DFT results

According to LAK + Landauer transport, the Σ59 (7-13)[11-2] symmetric tilt grain boundary in rock-salt ZrN (remark: the same calculation in r2SCAN missed its lab check on pure metals' clean boundaries) has a specific resistance of 1.63 fΩ m², a mean electron reflection probability of 64.2 % and a Landauer conductance per area of 0.3946 ×10¹⁵ S/m².
According to r2SCAN + Landauer transport, Ni substituting for Si at the asymmetric 104° grain boundary (2 -3 5)/(-1 0 -1) in MnP-type NiSi (most favorable arrangement found at an antisite density of 3.16 nm⁻²) (remark: this method missed its lab check on pure metals' clean boundaries; a lower structure may exist; may not be converged) has a specific resistance of 1.81 fΩ m², a mean electron reflection probability (incident from the (2 -3 5) grain) of 50.2 %, a mean electron reflection probability (incident from the (-1 0 -1) grain) of 53.9 % and a Landauer conductance per area of 0.2874 ×10¹⁵ S/m².
At the r2SCAN + Landauer transport level, the asymmetric 22.6° grain boundary (13 -11 3)/(7 13 -9) (Σ13) in CsCl-type RuAl (remark: this method missed its lab check on pure metals' clean boundaries) shows a specific resistance of 1.24 fΩ m², a mean electron reflection probability (incident from the (13 -11 3) grain) of 62.9 %, a mean electron reflection probability (incident from the (7 13 -9) grain) of 63.1 % and a Landauer conductance per area of 0.5070 ×10¹⁵ S/m².
At the PBEsol + Landauer transport level, the Si-terminated fluorite CoSi2(111) / 4 atomic planes of bcc W(110) / Si-terminated fluorite CoSi2(111) junction (lowest layer named first, shared in-plane supercell holding 8:15:8 surface cells, peak strain 3.4%, angle between close-packed rows across the lower interface 5°, across the upper 5°, metal on both sides oriented alike) (remark: the same calculation in r2SCAN missed its lab check on sharp joins of pure metals; an idealized interface) shows a specific resistance of 3.07 fΩ m², a mean electron reflection probability of 71.7 % and a Landauer conductance per area of 0.2337 ×10¹⁵ S/m².
At the r2SCAN + Landauer transport level, the (40-45)[1-210] symmetric tilt grain boundary in hcp Ru (remark: this method missed its lab check) shows a specific resistance of 0.574 fΩ m², a mean electron reflection probability of 49.0 % and a Landauer conductance per area of 0.8530 ×10¹⁵ S/m².
According to PBEsol + Landauer transport, the sigma-3 asymmetric tilt grain boundary (441)/(225) with tilt axis [1$\bar{1}$0] in fcc Ag (remark: the same calculation in r2SCAN missed its lab check) has a specific resistance of 0.0945 fΩ m², a mean electron reflection probability (incident from the (441) grain) of 9.22 %, a mean electron reflection probability (incident from the (225) grain) of 6.18 % and a Landauer conductance per area of 0.8142 ×10¹⁵ S/m².
According to r2SCAN + Landauer transport, the Σ9 (114)[1-10] symmetric tilt grain boundary in rock-salt TaC (remark: this method missed its lab check on pure metals' clean boundaries; may not be converged) has a specific resistance of 1.73 fΩ m², a mean electron reflection probability of 64.2 % and a Landauer conductance per area of 0.3713 ×10¹⁵ S/m².
According to PBEsol + Landauer transport, the fcc Cu(001)/N (7 atoms/nm²)/fcc Cu(001) interface (written bottom/top, parallel close-packed rows) (remark: the same calculation in r2SCAN missed its lab check on sharp joins of pure metals; an idealized interface) has a specific resistance of 1.08 fΩ m², a mean electron reflection probability of 54.5 % and a Landauer conductance per area of 0.5062 ×10¹⁵ S/m².
According to LDA + Landauer transport, the bcc Mo(110) / 9 atomic planes of O-terminated monoclinic MoO2(010) / hcp Ru(0001) junction (stack listed bottom to top, 23:6:27 surface unit cells, maximum strain 4%, twist between close-packed rows of successive crystals 5° then 24°) (remark: the same calculation in r2SCAN missed its lab check on sharp joins of pure metals; an idealized interface; a layer is distorted or partly rebuilt; its magnetic state is unsure; may not be converged; a lower structure may exist) has a specific resistance of 3.33 fΩ m², a mean electron reflection probability (incident from the lower Mo) of 79.1 %, a mean electron reflection probability (incident from the upper Ru) of 85.5 % and a Landauer conductance per area of 0.2471 ×10¹⁵ S/m².
At the r2SCAN + Landauer transport level, the (10$\bar{1}$4) twin grain boundary in WC-structured MoP (remark: this method missed its lab check on pure metals' clean boundaries; a lower structure may exist; may not be converged) shows a specific resistance of 1.81 fΩ m², a mean electron reflection probability of 56.9 % and a Landauer conductance per area of 0.3152 ×10¹⁵ S/m².
According to r2SCAN + Landauer transport, the L12 Al3Sc(111) / 4 atomic planes of hcp Ti(0001) / L12 Al3Sc(111) junction (bottom to top, 1:4:1 surface-cell matching, strain up to 1%, close-packed rows parallel, leads aligned) (remark: this method missed its lab check on sharp joins of pure metals; an idealized interface) has a specific resistance of 6.50 fΩ m², a mean electron reflection probability of 77.9 % and a Landauer conductance per area of 0.1198 ×10¹⁵ S/m².
According to PBEsol + Landauer transport, the Σ13 (510)[001] symmetric tilt grain boundary in bcc Nb (remark: the same calculation in r2SCAN missed its lab check) has a specific resistance of 0.434 fΩ m², a mean electron reflection probability of 45.8 % and a Landauer conductance per area of 1.056 ×10¹⁵ S/m².
At the LAK + Landauer transport level, the Σ43 (335)[1-10] symmetric tilt grain boundary in bcc Ta (remark: the same calculation in r2SCAN missed its lab check; a lower structure may exist; may depend on the cell's size) shows a specific resistance of 0.602 fΩ m², a mean electron reflection probability of 49.6 % and a Landauer conductance per area of 0.8250 ×10¹⁵ S/m².
According to LAK + Landauer transport, the Σ3 (110) twist grain boundary in bcc Mo (remark: the same calculation in r2SCAN missed its lab check) has a specific resistance of 0.796 fΩ m², a mean electron reflection probability of 47.0 % and a Landauer conductance per area of 0.5908 ×10¹⁵ S/m².
According to PBEsol + SOC + Landauer transport, the bcc W(110) / 1 atomic plane of bcc Mo(110) / bcc W(110) junction (ordered bottom → top, strained ≤0.4%, close-packed directions in parallel) (remark: the same calculation in r2SCAN missed its lab check on sharp joins of pure metals; an idealized interface) has a specific resistance of 0.157 fΩ m², a mean electron reflection probability of 10.5 % and a Landauer conductance per area of 0.6666 ×10¹⁵ S/m².
At the r2SCAN + Landauer transport level, the (111)[1-10] symmetric tilt grain boundary in θ-CuAl2 (remark: this method missed its lab check on pure metals' clean boundaries; may include another fault beside the boundary; a lower structure may exist) shows a specific resistance of 0.845 fΩ m², a mean electron reflection probability of 45.1 % and a Landauer conductance per area of 0.5333 ×10¹⁵ S/m².
At the r2SCAN + Landauer transport level, the C54 TiSi2(001) / one sheet of graphene / C54 TiSi2(001) junction (listed from the bottom up, matched at 1:4:1 surface cells, strained by up to 1.8%, each crystal's close-packed rows turned from the last one's by 29° then 29°, with a the shortest axis and c the longest, taking the sheet's zigzag rows) (remark: this method missed its lab check on sharp joins of pure metals; an idealized interface) shows a specific resistance of 8.12 fΩ m², a mean electron reflection probability of 80.8 % and a Landauer conductance per area of 0.09946 ×10¹⁵ S/m².
According to LAK + Landauer transport, the 67° asymmetrical ($\bar{4}$ 7 $\bar{1}$)//(1 $\bar{6}$ 13) boundary in C11b-structured MoSi$_{2}$ (remark: the same calculation in r2SCAN missed its lab check on pure metals' clean boundaries; a form of nearly equal energy has another resistance; sensitive to the cell, as the crystal has few channels) has a specific resistance of 106 fΩ m², a mean electron reflection probability (incident from the (-4 7 -1) grain) of 91.7 %, a mean electron reflection probability (incident from the (1 -6 13) grain) of 92.8 % and a Landauer conductance per area of 0.008668 ×10¹⁵ S/m².
According to PBEsol + Landauer transport, bcc-W(110)/rs-TiN(111)/bcc-W(110) with an N-terminated, 11-atomic-layer TiN film (bottom-up, matched 10:9:10 in-plane cells, ≤ 1.3% lattice strain, aligned close-packed directions) (remark: the same calculation in r2SCAN missed its lab check on sharp joins of pure metals; an idealized interface) has a specific resistance of 2.21 fΩ m², a mean electron reflection probability of 66.4 % and a Landauer conductance per area of 0.3009 ×10¹⁵ S/m².
At the LAK + Landauer transport level, the hcp Ru(0001) / Mo-terminated A15 Mo3Si(001) junction (stack order bottom → top, 15:4 coincidence-lattice match, strained by at most 1.1%, twist angle 14° between consecutive crystals' close-packed rows) (remark: the same calculation in r2SCAN missed its lab check on sharp joins of pure metals; an idealized interface; may not be converged) shows a specific resistance of 1.25 fΩ m², a mean electron reflection probability (incident from the lower Ru) of 72.5 %, a mean electron reflection probability (incident from the upper Mo3Si) of 43.1 % and a Landauer conductance per area of 0.4641 ×10¹⁵ S/m².
According to r2SCAN + Landauer transport, the Σ83 (119)[1-10] symmetric tilt grain boundary in fcc Au (remark: this method missed its lab check; may include another fault beside the boundary; a lower structure may exist; may depend on the cell's size) has a specific resistance of 0.144 fΩ m², a mean electron reflection probability of 11.2 % and a Landauer conductance per area of 0.7767 ×10¹⁵ S/m².
At the r2SCAN + Landauer transport level, the Σ9 (552)/(-1-12)[1-10] asymmetric tilt grain boundary in CsCl-type RhAl (remark: this method missed its lab check on pure metals' clean boundaries) shows a specific resistance of 3.86 fΩ m², a mean electron reflection probability (incident from the (552) grain) of 61.5 %, a mean electron reflection probability (incident from the (-1-12) grain) of 62.5 % and a Landauer conductance per area of 0.1607 ×10¹⁵ S/m².
According to LAK + Landauer transport, the Σ3 (111)[1-10] symmetric tilt grain boundary in L12 Al3Sc (remark: the same calculation in r2SCAN missed its lab check on pure metals' clean boundaries) has a specific resistance of 0.706 fΩ m², a mean electron reflection probability of 27.8 % and a Landauer conductance per area of 0.3935 ×10¹⁵ S/m².
At the PBEsol + Landauer transport level, the sigma-3 asymmetric tilt grain boundary (110)/(114) with tilt axis [1$\bar{1}$0] in fcc Ir (remark: the same calculation in r2SCAN missed its lab check) shows a specific resistance of 0.374 fΩ m², a mean electron reflection probability (incident from the (110) grain) of 42.9 %, a mean electron reflection probability (incident from the (114) grain) of 43.8 % and a Landauer conductance per area of 1.160 ×10¹⁵ S/m².